Calculated properties

According to MS-B86bl, tetragonal TiTaCo₂Ge₂ (P4mm) has a density of states N(E) averaged over approximately E_F ± 0.2 eV of 0.494 states/eV per atom.

According to HSE12s, tetragonal RuRhGa₂ (P4/mmm) has a density of states N(E) averaged over approximately E_F ± 0.2 eV of 0.197 states/eV per atom and a Fermi-surface average of v_F of 10.77 10⁵ m/s.

According to PBEsol, LaRu2B2 (I4/mmm) has a density of states N(E) averaged over approximately E_F ± 0.2 eV of 0.566 states/eV per atom, a Drude plasma energy ħω_p averaged over directions of 3.702 eV, a basal-plane Drude plasma energy ħω_p of 4.165 eV, a free-carrier plasma energy in the c direction of 2.531 eV, a direction-averaged ρλ of 14.45 10⁻¹⁶ Ω m² and an ab-plane ρ × λ of 11.46 10⁻¹⁶ Ω m².

According to r2SCAN, rhombohedral CaCu₄Sb₂ (R3̄m) has a density of states N(E) averaged over approximately E_F ± 0.2 eV of 0.250 states/eV per atom.